First-principles data

Task: estimate the RPBE//r2SCAN+rVV10 result for the reaction OH* + AcOH → OAc* + H2O (AcOH = acetic acid) on TiN(111) with θ(O) = 1 at the next N sites and θ(H) = 1/3 on top of the O (cell footprint 0.93 nm²) (remark: not checked against measurements).
Answer: reaction energy before product desorption, relative to the separated reactants 0.25 eV, energy of the separated products relative to the separated reactants 0.60 eV and byproduct desorption energy, E_des 0.35 eV

Q: What does RPBE//rev-vdW-DF2 give for the dissociation of SiF2I* into SiF2* and I* on Si-terminated hexagonal MoSi2(10-11) (remark: not checked against measurements; the surface itself rearranges)?
A: The reaction energy at infinite separation of the adsorbed species is -0.55 eV.

Task: estimate the optB88-vdW//rev-vdW-DF2 result for the elementary step CH2OH* + * → HCHO* + H* on Mo(110) (remark: not checked against measurements).
Answer: reaction energy at infinite separation of the adsorbed species -1.23 eV

Task: estimate the r2SCAN+rVV10 result for the reaction O-[C3H9Si]* + Ru(acac)3 → O-Ru(acac)2* + [C3H9Si]acac (Ru(acac)3 = tris(acetylacetonato)ruthenium) at a full inhibitor layer of (dimethylamino)trimethylsilane (bound by SiMe3(NMe2) + H* → SiC3H9* + C2H7N; 0.7 per nm²) on methylated amorphous SiO2 (a model of SiOCH), with 2.8 Si-CH3 and 1.4 OH per nm² (1.45 nm² cell) (remark: not checked against measurements; one patch of a glass that a learned potential made; the slab may have a lower form).
Answer: reaction energy before product desorption, relative to the separated reactants 1.08 eV and energy of the separated products relative to the separated reactants 2.03 eV